DFT results

Formula  Space group  System  Method  Ionization potential [eV]
Ba2NiWO6(111) slab  Fm-3m, no. 225  terminated by a half-occupied layer of Ni, with BaO3 beneath, from the bulk band edges  DFT-HSE06  5.51